First-principles data

formula, symmetry, case, method, remark, relaxation volume ΔV_rel [Å3], slope of the defect formation energy versus biaxial strain in the (001) plane (tensile positive) [meV/%], formation energy change per unit tensile strain under [100] uniaxial stress [meV/%]
rock-salt TiC, "Fm-3m, no. 225", Li incorporated on the Ti sublattice, DFT-PBEsol, not checked against measurements, 0.6, -15, -6